Computed values

crystal	case	method	remark	adsorption energy (F taken from gaseous HF minus ½ H2, negative if exothermic) [eV]
F_ad on the (110) face of Mo	F at its most stable site, 1.8 atoms/nm²	rev-vdW-DF2	this method missed its lab check on pure metals	-1.35